Compound & Case & Functional & Remark & Magnitude of the in-plane cation off-centering relative to the anions at the slab center [Å] & out-of-plane cation–anion polar displacement magnitude δ$_⊥$ at the film center [Å] \\
\hline
antipolar Pbca Hf$_{0.5}$Zr$_{0.5}$O$_2$ (201) slab in vacuum (5 cation layers) & indices defined for lattice constants 10.0, 5.2, 5.1 Å, hafnium and zirconium occupying alternate planes, nothing adsorbed & r2SCAN+rVV10 & not checked against measurements; it may have no barrier to the lower form; only metastable & 0.070 & 0.012 \\